{"compound": "GaSiSe", "space_group": "R-3m", "system": "at 600 K", "method": "r2SCAN+rVV10", "median group velocity of heat-carrying phonons along the direction of highest thermal conductivity [km s⁻¹]": 2.1, "median lifetime of heat-carrying phonons along the direction of highest thermal conductivity [ps]": 31}
{"compound": "Ba2InTiS5", "space_group": "Cmc2_1", "system": "calculated at 300 K", "method": "r2SCAN+rVV10", "median phonon group velocity (heat-carrying modes, minimum-κ direction) [km s⁻¹]": 1.8, "median τ of heat-carrying phonons along the direction of lowest κ [ps]": 14}
{"compound": "FrAuSiS3", "space_group": "C2/m", "system": "calculated at 300 K", "method": "r2SCAN+rVV10", "median group velocity of heat-carrying phonons along the direction of highest thermal conductivity [km s⁻¹]": 0.93, "median lifetime of heat-carrying phonons along the direction of highest thermal conductivity [ps]": 5.9}
{"compound": "Sr2CuO2Br2", "space_group": "I4/mmm", "system": "calculated at 600 K", "method": "r2SCAN+rVV10", "median group velocity of heat-carrying phonons along the direction of highest thermal conductivity [km s⁻¹]": 2.0, "median lifetime of heat-carrying phonons along the direction of highest thermal conductivity [ps]": 2.7}
{"compound": "Mg2Sn3O8", "space_group": "C2/m", "system": "calculated at 300 K", "method": "r2SCAN", "median phonon group velocity (heat-carrying modes, minimum-κ direction) [km s⁻¹]": 2.7, "median τ of heat-carrying phonons along the direction of lowest κ [ps]": 49}
{"compound": "InTe (indium monotelluride)", "space_group": "R3m", "system": "calculated at 300 K", "method": "r2SCAN+rVV10", "median group velocity of heat-carrying phonons along the direction of highest thermal conductivity [km s⁻¹]": 1.2, "median lifetime of heat-carrying phonons along the direction of highest thermal conductivity [ps]": 57}
{"compound": "Mg2PdO4", "space_group": "Cmmm", "system": "at 300 K", "method": "r2SCAN", "median group velocity of heat-carrying phonons along the direction of highest thermal conductivity [km s⁻¹]": 3.9, "median lifetime of heat-carrying phonons along the direction of highest thermal conductivity [ps]": 7.2}
{"compound": "MgHgS2", "space_group": "Cm", "system": "at 300 K", "method": "r2SCAN", "median group velocity of heat-carrying phonons along the direction of highest thermal conductivity [km s⁻¹]": 2.1, "median lifetime of heat-carrying phonons along the direction of highest thermal conductivity [ps]": 3.3}